Calculated properties

compound, system, functional, remark, result
a free-standing (100) film of 8 cation layers cut from tetragonal (P42/nmc) Hf0.5Zr0.5O2, "indexed on a 3.6 × 3.6 × 5.2 Å cell, Hf and Zr in alternate planes, with 3 × (O replaced by NH) on each face per 37 Å² cell", HSE06 on r2SCAN+rVV10 geometries, this method missed its lab check; it may have no barrier to the lower form; sensitive to the arrangement of H; only metastable; the k-mesh can miss a band edge, E_vac − E_VBM(bulk) averaged over both surfaces 6.07 eV
"free-standing ZrO2 slab (parent phase: monoclinic P21/c, orientation: (100), cation layers: 6)", "clean surface, 2×1 supercell", r2SCAN+rVV10, the same calculation in HSE06 missed its lab check; the k-mesh can miss a band edge, E_vac − E_VBM(bulk) averaged over both surfaces 7.78 eV
unsupported 5-cation-layer HfO2 (111) slab cleaved from the centrosymmetric orthorhombic Pbcn phase, "indexed in a 4.9 × 5.7 × 5.2 Å basis, double-sided replacement of oxygen with NH, 2 per side per 48 Å² cell", r2SCAN+rVV10, not checked against measurements; it may have no barrier to the lower form; sensitive to the arrangement of H; only metastable; the k-mesh can miss a band edge, depth of the valence band maximum below the higher of the two surface vacuum levels 5.82 eV; lower of the two faces' vacuum levels minus the valence band edge energy 5.48 eV; electron affinity of the surface with the higher vacuum level 2.00 eV; electron affinity of the surface with the lower vacuum level 1.66 eV; calculated band-gap energy (counting any surface states) 3.82 eV
a free-standing (110) film of 5 cation layers cut from rutile (P42/mnm) SnO2, bare, r2SCAN+rVV10, not checked against measurements; the k-mesh can miss a band edge, energy from the valence band maximum to the vacuum level (average of both surfaces) 7.69 eV; electron affinity averaged over both surfaces 6.37 eV; calculated band-gap energy (counting any surface states) 1.32 eV
a free-standing (11-20) film of 10 cation layers cut from wurtzite (P63mc) AlN, bare, one-shot HSE06 on r2SCAN+rVV10 orbitals and geometries, not checked against measurements; the k-mesh can miss a band edge, energy from the valence band maximum to the vacuum level (average of both surfaces) 6.70 eV; electron affinity averaged over both surfaces 2.25 eV; calculated band-gap energy (counting any surface states) 4.45 eV